First-principles data

Zr3N (space group R-3c), -2.25% biaxial strain in the (0001) plane by PET-OMAD-S (machine-learned potential) → E(ε) − E(0) 13.05 meV atom⁻¹, mean in-plane normal stress in the tension-positive convention -5.424 GPa